Calculated properties

Crystal & Case & Theory & Remark & ⁶⁷Zn Fermi contact parameter a [MHz] & b(⁶⁷Zn) (hyperfine convention A∥ = a + 2b) [MHz] \\
\hline
wurtzite ZnO & nearest-neighbor Na$_\text{Zn}$–Ag$_\text{Zn}$ pair, charge -1, spin 1/2, about Cs symmetry, nucleus: Zn with 4 O at 1.92 to 1.97 Å, 3.27 Å from the atom with the most spin, mean of 2 alike & DD-PBE0 on HSE06 geometries & sensitive to the k-mesh; the isotropic part lacks core polarization & -7.02 & -0.73 \\